Computed values

Calculations on CuAl5 [P-3m1] with DFT (r2SCAN) yield a DOS within ~0.2 eV of EF of 0.388 states/eV per atom. With DFT-PBEsol, we obtain for SrCuZn [P4/nmm] a DOS within ~0.2 eV of EF of 0.584 states/eV per atom, a direction-averaged ωp of 4.716 eV, a ħω_p,ab of 5.365 eV, a Drude plasma energy ħω_p along the c axis of 3.027 eV, a mean ρ0 × λ over crystal directions of 14.37 10⁻¹⁶ Ω m² and an in-plane ρ0 × λ (⊥ c) of 11.43 10⁻¹⁶ Ω m².